Crystal	Symmetry	Theory	Remark	Calculated VBM–CBM gap [eV]
TbMo2SbO9	C2/c, #15	HSE06	4f levels left out	4.2
Cs4CdF6	R-3c, #167	HSE06	-	6.7
Pt2Ag3Au3	Pmmm, #47	r²SCAN	-	0.0
Pd2TiIn	Fm-3m	r²SCAN	-	0.0
Ag3TaBr2Cl6	C2/m, #12	r2SCAN+rVV10	-	1.4
Au3InGa2	P2_1/m, #11	r²SCAN	-	0.0
RbTbS2	R-3m	GW (G0W0 from r2SCAN)	4f levels left out	4.0
LiLuPtPb	F-43m, #216	HSE06	-	0.3
ScTe2	Immm, #71	HSE06	-	0.0
Rb2CeTbSe4	P2/m, #10	HSE06	4f levels left out	2.8
Pt3V2Se8	Pbam, #55	r²SCAN	-	0.5
Ba7Bi4O	C2/m, #12	HSE06	-	1.3
Pd2Pt8Zn	C2/m, #12	r²SCAN	-	0.0
Ba2Ti6O11N2	Cm, #8	r²SCAN	-	2.2
KTlAg2I4	I222, #23	HSE06	-	2.8
MgRhPdSb	F-43m, #216	r²SCAN	-	0.0
Sr2SF2	P-3m1, #164	r²SCAN	-	3.9
LaMg2Al2	I4/mmm, #139	r²SCAN	-	0.0
K3Cm(AsO4)2	P21/m	HSE06	-	5.6
TlRuSbO6	P312, #149	HSE06	-	0.7
MgCoSn2V3(PO4)6	P1, #1	HSE06	-	1.7
Tl2Ag3(PO4)3	C2/c, #15	HSE06	-	2.1
K2Zr6O13	C2/m, #12	r²SCAN	-	5.0
Na3NiCo3O8	R-3m	HSE06	-	2.6